We ran LAK on r²SCAN geometries on crystalline AlSb (F-43m) containing 6.25 Ge_Al impurities per hundred Al sites (1.1×10²¹ cm⁻³) (periodic array of neutral dopants, at the undoped r2SCAN+rVV10 lattice, no spin-orbit coupling) (remark: not checked against measurements; the conduction band edge is ill-defined) and found that its energy shift of the lowest minority-spin split CBM level relative to the undoped host is -0.288 eV, its minority-spin spectral weight of the lowest CBM sublevel is 32 %, its shift of the second-lowest minority-spin CBM-derived level upon doping is 0.079 eV and its spectral weight of the second-lowest minority-spin level derived from the conduction-band edge is 66 %.
We ran r²SCAN on r²SCAN+rVV10 geometries on 2H-MoS2 (P63/mmc) with Br on 1% of the S sites (3.7×10²⁰ cm⁻³) (bulk layered crystal, periodic array of neutral dopants, at the undoped r2SCAN+rVV10 lattice, site symmetry m, no spin-orbit coupling) (remark: not checked against measurements; another form is close in energy, and other methods may prefer it) and found that its change in energy on doping of the lowest component of the split majority-spin conduction band edge is -0.345 eV, its share of spectral weight held by the lowest level resulting from the splitting of the majority-spin CBM is 10 %, its doping-induced conduction band edge shift ΔEc for the second split level from the bottom (majority spin) is -0.055 eV, its spectral weight of the second-lowest level into which the conduction band edge splits, majority spin is 30 %, its doping-induced shift of the third-lowest level into which the conduction band edge splits, majority spin is 0.007 eV and its majority-spin spectral weight of the third-lowest split conduction-band-edge level is 50 %.